Task: estimate the MS-B86bl result for SrVF6 (Fm-3m).
Answer: density of states within about 0.2 eV of the Fermi level 1.013 states/eV per atom, spin polarisation near the Fermi level 100 % and largest spin moment on one atom 1.020 μB